When Sn2GeSiSe8 in Cmm2 is calculated with MACE-MPA-0 (machine-learned potential) (remark: without LO-TO splitting), the highest-frequency Γ mode without LO–TO splitting is 257 cm^-1.